Computed values

PBEsol gives a neutral Ge vacancy (site 6 of 11) in Sn3Ge11Si2 (P3m1) (48-atom cell) (remark: doubtful) a net spin magnetic moment per cell of 0.131 μB and a largest on-site spin moment of 0.013 μB.
r²SCAN+rVV10 predicts that neutral V_In (site 7 of 8) in ordered InP₀.₈₇₅Sb₀.₁₂₅ (R3m, No. 160) (simulation box of 48 atoms) (remark: doubtful) has a net spin magnetic moment per cell of 0.002 μB and a largest on-site spin moment of 0.001 μB.
LDA gives neutral V_Si (site 9 of 13) in GeSi₁₃ (R3m, No. 160) (simulation box of 42 atoms) (remark: doubtful: a label or description may not fit the structure that was computed) a net spin magnetic moment per cell of 0.008 μB and a largest on-site spin moment of 0.001 μB.
r²SCAN+D3(BJ) gives neutral Csᵢ in CsB₃H₃ (Fm3̄m, No. 225) (simulation box of 28 atoms) (remark: doubtful) a net spin magnetic moment per cell of 0.333 μB and a largest on-site spin moment of 0.019 μB.
PBEsol+SOC gives Na_Ni in barium nickelate (P6₃mc, No. 186) (1 in every 6 substituted) a net spin magnetic moment per cell of 2.964 μB, a largest on-site spin moment of 0.334 μB and a largest orbital moment magnitude on any atom of 0.019 μB.
AM05 gives Mn_Mo in ZrMoZn₄ (F4̄3m, No. 216) (1 in every 4 substituted) (remark: doubtful) a net spin magnetic moment per cell of 2.734 μB.
PBEsol gives neutral V_Cu in ordered Cs₀.₅Li₀.₅CuBr₂ (I222, No. 23) (simulation box of 32 atoms) (remark: doubtful) a net spin magnetic moment per cell of 0.932 μB.
TM gives N_O (next to 2 Cu) in YCuO₃ (Pbcm, No. 57) (1 in every 24 substituted) a net spin magnetic moment per cell of 1.003 μB and a largest on-site spin moment of 0.524 μB.
PBEsol gives neutral Liᵢ in cesium tetrachloroferrate(III) (Pnma, No. 62) (simulation box of 24 atoms) a net spin magnetic moment per cell of 19 μB and a largest on-site spin moment of 3.651 μB.
r2SCAN gives Sb_S (site 3 of 4) in ordered Mg₀.₂Zn₀.₈S₀.₈Te₀.₂ (R3m, No. 160) (1 in every 16 substituted) (remark: doubtful) a net spin magnetic moment per cell of 0.111 μB and a largest on-site spin moment of 0.027 μB.
r²SCAN+rVV10 predicts that neutral V_Ca in Sr₂CaMoN₄ (Pmn2₁, No. 31) (simulation box of 32 atoms) has a net spin magnetic moment per cell of 2 μB and a largest on-site spin moment of 0.362 μB.
r2SCAN predicts that Ir_Si in ilmenite-type zinc metasilicate (1 in every 8 substituted) has a net spin magnetic moment per cell of 1 μB and a largest on-site spin moment of 0.505 μB.
AM05 gives Bi_Te in ordered Mg₀.₂₅Cd₀.₇₅Te (P4̄3m, No. 215) (1 in every 16 substituted) (remark: doubtful: the moment doesn't fit the electron count, so bands are partly filled on this k-mesh) a net spin magnetic moment per cell of 0.848 μB and a largest on-site spin moment of 0.271 μB.
r²SCAN+rVV10 predicts that Nb_Ti in TiCoPtAl (R3m, No. 160) (1 in every 8 substituted) (remark: doubtful: the moment doesn't fit the electron count, so bands are partly filled on this k-mesh) has a net spin magnetic moment per cell of 0.772 μB and a largest on-site spin moment of 1.681 μB.
PBEsol gives neutral V_F (4-fold site) in CsLaPbF₆ (P3, No. 143) (simulation box of 27 atoms) a net spin magnetic moment per cell of 1 μB and a largest on-site spin moment of 0.110 μB.
PBEsol predicts that neutral V_Li in LiBaBi (P6₃/mmc, No. 194) (simulation box of 24 atoms) (remark: doubtful) has a net spin magnetic moment per cell of 0.246 μB and a largest on-site spin moment of 0.020 μB.
DD-RSH-CAM predicts that neutral V_Cl (site 2 of 3) in TlMo₂O₂Cl₇ (Pmmn, No. 59) (simulation box of 24 atoms) has a net spin magnetic moment per cell of 3 μB and a largest on-site spin moment of 0.997 μB.
HISS gives Cr_Mn (5-fold site) in Mn₄N₃ (I4/mmm, No. 139) (1 in every 20 substituted) a net spin magnetic moment per cell of 1.665 μB and a largest on-site spin moment of 3.887 μB.
r2SCAN predicts that neutral P_Mg in MgAgP (F4̄3m, No. 216) (simulation box of 24 atoms) (remark: doubtful) has a net spin magnetic moment per cell of 0.356 μB and a largest on-site spin moment of 0.101 μB.
LDA predicts that Y_Mg in wurtzite magnesium telluride (1 in every 24 substituted) (remark: doubtful: the moment doesn't fit the electron count, so bands are partly filled on this k-mesh) has a net spin magnetic moment per cell of 0.752 μB and a largest on-site spin moment of 0.314 μB.
r²SCAN+rVV10 predicts that Fe substituting for Cu in RaCuB2O5 (C2) (1 in 6) has a net spin magnetic moment per cell of 9 μB and a largest on-site spin moment of 3.529 μB.
r2SCAN predicts that neutral V_Zr in In₂MnZr₂S₆ (C2/m, No. 12) (simulation box of 33 atoms) (remark: not the ground state; doubtful: the moment doesn't fit the electron count, so bands are partly filled on this k-mesh) has a net spin magnetic moment per cell of 11.22 μB and a largest on-site spin moment of 4.084 μB.
HLE17 predicts that a neutral Ga vacancy (5-fold site) in Mg3Ga2O6 (R3m) (33-atom cell) has a net spin magnetic moment per cell of 2.997 μB and a largest on-site spin moment of 0.679 μB.
vdW-DF2 predicts that Ta_Hf in HfVMn₄ (F4̄3m, No. 216) (1 in every 4 substituted) (remark: doubtful) has a net spin magnetic moment per cell of 1.468 μB and a largest on-site spin moment of 0.125 μB.
PBEsol gives Fe_Ca in CaV₂O₅ (Pmmn, No. 59) (1 in every 4 substituted) (remark: not the ground state; doubtful: the moment doesn't fit the electron count, so bands are partly filled on this k-mesh) a net spin magnetic moment per cell of 10.62 μB and a largest on-site spin moment of 3.052 μB.
TM predicts that As substituting for S in a sheet of MnS2 (1 in 24) (remark: doubtful: the moment doesn't fit the electron count, so bands are partly filled on this k-mesh) has a net spin magnetic moment per cell of 35.25 μB and a largest on-site spin moment of 2.975 μB.
HSE06 predicts that neutral V_Zn in GdZnAsO (P4/nmm, No. 129) (simulation box of 32 atoms) (remark: doubtful) has a net spin magnetic moment per cell of 55 μB and a largest on-site spin moment of 6.846 μB.
GAM gives Sb_Te (site 1 of 3) in ordered W₀.₅Mo₀.₅S₀.₅Te₁.₅ (Cm, No. 8) (1 in every 12 substituted) (remark: doubtful) a net spin magnetic moment per cell of 0.471 μB and a largest on-site spin moment of 0.078 μB.
optPBE-vdW gives Sb substituting for Se (site 7 of 7) in Cd4Zn4Se7Te (P3m1) (4.76% Sb) (remark: doubtful) a net spin magnetic moment per cell of 0.112 μB and a largest on-site spin moment of 0.022 μB.
PBEsol predicts that Sn_Mn in MnFe₂Al (I4/mmm, No. 139) (1 in every 8 substituted) (remark: doubtful: the moment doesn't fit the electron count, so bands are partly filled on this k-mesh) has a net spin magnetic moment per cell of 1.585 μB and a largest on-site spin moment of 2.196 μB.
r²SCAN+D3(BJ)-ATM predicts that Te_As in K₃BAs₂ (C2/c, No. 15) (1 in every 8 substituted) has a net spin magnetic moment per cell of 1 μB and a largest on-site spin moment of 0.254 μB.
AM05 predicts that O_F (site 1 of 2) in Li₅HF₄ (R3̄m, No. 166) (1 in every 16 substituted) has a net spin magnetic moment per cell of 1 μB and a largest on-site spin moment of 0.338 μB.